1. reaction Ru(dmbd)(CO)3* + O* → Ru(CH3C(CH)C(CH2)CH3)(CO)3* + OH* on Ru(10-15), dmbd: 2,3-dimethylbutadiene: rev-vdW-DF2 (remark: this method puts whole depositions too far uphill) energy of reaction with all species adsorbed separately -1.06 eV
2. bare Mo(110), reaction [C2H5O]* + HfCl4 → Cl* + [C2H5O]HfCl3 at a full inhibitor layer of ethanol (bound by EtOH → C2H5O* + ½ H2; 5.9 per nm²), 1.54 nm² cell: optB88-vdW//r²SCAN+rVV10 (remark: not checked against measurements; the separated products may be too high) ΔE_rxn (separated reactants → separated products) -0.56 eV
3. Si(001)-(2×1) with SB steps lacking rebonded edge atoms and H passivation away from the reaction site, reaction Cl* + H* → HCl(g) (recombinative desorption) at two neighbouring atoms of a step's edge (Si-Cl and Si-H), in-plane supercell area 4.73 nm²: r²SCAN+rVV10 (remark: not checked against measurements; its electronic state is in doubt) net reaction energy to the desorbed, separated products 3.11 eV
4. OH-terminated a-WO₃ (4.1 OH/nm²) as a model for tungsten native oxide, reaction O-H* + Hf(NMe2)4 → O-Hf(NMe2)3* + HNMe2 (Hf(NMe2)4 = tetrakis(dimethylamido)hafnium) at a full inhibitor layer of acetic acid (bound by AcOH + OH* → C2H3O2* + H2O; 3.4 per nm²), less one molecule per cell,, in-plane cell area 1.46 nm²: rev-vdW-DF2//r²SCAN+rVV10 (remark: not checked against measurements; its electronic state is in doubt; may be too low, as electrons probably enter the slab's coarsely sampled conduction band; one patch of a glass that a learned potential made) ΔE_rxn (separated reactants → separated products) -1.19 eV